First-principles data

Crystal; Symmetry; Case; Method; Cell parameter a [Å]; Cell parameter along the b axis [Å]; c-axis length [Å]; Average nearest-neighbor distance at the 12-coordinate dopant site [Å]; Relative change in mean atomic volume [%]
HfTi3Si8; Amm2; In substituting for Si (next to 2 Hf, 6 Si and 4 Ti), 6.25% In; DFT (PBE); 7.278; 3.617; 13.94; 2.878; 2.736